First-principles data

DFT (PBEsol) predicts that Mg14SnSb (space group Amm2) has a maximum distance from Sn to its first-shell neighbors of 3.401 Å.
DFT (PBE) predicts that Sn3Ge3Si4 (space group Imm2) has a maximum distance from Sn to its first-shell neighbors of 2.798 Å.
DFT (PBEsol) predicts that monoclinic Sn2GeSi3N8 (space group Pm) (biaxially strained by -3% in the (001) plane) has a maximum distance from Sn to its first-shell neighbors of 2.088 Å and a (001) out-of-plane strain of 2.179 %.
DFT (PBE) gives Sn3GeSi2N8 (space group Pm) (+1.5% biaxial strain in the (100) plane) a maximum distance from Sn to its first-shell neighbors of 2.150 Å and a (100) out-of-plane strain of -1.405 %.
DFT (PBE) predicts that orthorhombic SnTiPb2O6 (space group Pmm2) (biaxially strained by -0.5% in the (001) plane) has a maximum distance from Sn to its first-shell neighbors of 2.306 Å and a (001) out-of-plane strain of 1.269 %.
DFT (PBEsol) gives orthorhombic SnTiS4 (space group Imma) (at a pressure of 4 GPa) a maximum distance from Sn to its first-shell neighbors of 2.569 Å and a ΔV/V_0 of -7.604 %.
r2SCAN meta-GGA predicts that Sn5GeSi10 (space group P2) (-1% biaxial strain in the (100) plane) has a maximum distance from Sn to its first-shell neighbors of 2.709 Å and a (100) out-of-plane strain of 0.802 %.
rev-vdW-DF2 gives monoclinic SnGe3S2Se2 (space group Pm) (biaxially strained by +1.6% in the (001) plane) a maximum distance from Sn to its first-shell neighbors of 2.769 Å and a (001) out-of-plane strain of -0.869 %.
DFT (PBE) gives orthorhombic SnGe (space group Imm2) (biaxially strained by +0.5% in the (001) plane) a maximum distance from Sn to its first-shell neighbors of 2.870 Å and a (001) out-of-plane strain of -0.428 %.
DFT (PBE) predicts that orthorhombic Sn3GeO8 (space group Cmmm) (under uniaxial strain of -1% in the [001] direction) has a maximum distance from Sn to its first-shell neighbors of 2.110 Å and an average strain perpendicular to the loading direction of 0.371 %.
PBE+D3(BJ) gives monoclinic PtSnS4 (space group P2/m) (biaxially strained by -2% in the (100) plane) a maximum distance from Sn to its first-shell neighbors of 2.558 Å and a (100) out-of-plane strain of 2.948 %.
r2SCAN meta-GGA gives orthorhombic WSnO5 (space group Pmn21) (biaxially strained by -4.5% in the (010) plane) a maximum distance from Sn to its first-shell neighbors of 1.995 Å and a (010) out-of-plane strain of 2.069 %.
DFT (PBE) gives monoclinic SnPbZn2 (space group Pm) (biaxially strained by -1% in the (001) plane) a maximum distance from Sn to its first-shell neighbors of 3.143 Å and a (001) out-of-plane strain of 0.895 %.
DFT (PBEsol) gives orthorhombic SnCdZn3Ag3 (space group Pmm2) a maximum distance from Sn to its first-shell neighbors of 3.343 Å.
DFT (PBE) predicts that Ag2Cu3NiSn2 (space group Pm) (-1.5% biaxial strain in the (100) plane) has a maximum distance from Sn to its first-shell neighbors of 3.165 Å and a (100) out-of-plane strain of 2.309 %.
DFT (PBE) gives monoclinic GeSnO4 (space group P21/c) (biaxially strained by +1.6% in the (001) plane) a maximum distance from Sn to its first-shell neighbors of 2.103 Å and a (001) out-of-plane strain of -1.062 %.
DFT (PBEsol) gives orthorhombic SnAu6Ge (space group Pmm2) (biaxially strained by -1.6% in the (001) plane) a maximum distance from Sn to its first-shell neighbors of 2.969 Å and a (001) out-of-plane strain of 2.401 %.
DFT (PBEsol) gives BaSnO3 (space group Imma) (-0.8% uniaxial strain along [001]) a maximum distance from Sn to its first-shell neighbors of 2.068 Å.
r2SCAN meta-GGA predicts that monoclinic Sn5Ge7 (space group C2) (biaxially strained by -1.5% in the (010) plane) has a maximum distance from Sn to its first-shell neighbors of 2.865 Å and a (010) out-of-plane strain of 0.963 %.
DFT-LDA predicts that orthorhombic Sn2GeSi (space group Pmm2) has a maximum distance from Sn to its first-shell neighbors of 2.736 Å.
DFT (PBEsol) gives SnSi2O6 (space group C222) (-0.8% biaxial strain in the (001) plane) a maximum distance from Sn to its first-shell neighbors of 1.927 Å and a (001) out-of-plane strain of 1.054 %.
DFT (PBE) predicts that Ni3Sn2Sb2 (space group C2/m) (-1% biaxial strain in the (001) plane) has a maximum distance from Sn to its first-shell neighbors of 2.958 Å and a (001) out-of-plane strain of 0.993 %.
r2SCAN meta-GGA gives orthorhombic Sn2Zn3Pt3 (space group Pmm2) (under uniaxial strain of -1% in the [100] direction) a maximum distance from Sn to its first-shell neighbors of 3.020 Å and an average strain perpendicular to the loading direction of 0.429 %.
DFT (PBE) gives orthorhombic Sn3AlBa4 (space group Pmm2) (biaxially strained by +3.6% in the (001) plane) a maximum distance from Sn to its first-shell neighbors of 3.037 Å and a (001) out-of-plane strain of -2.387 %.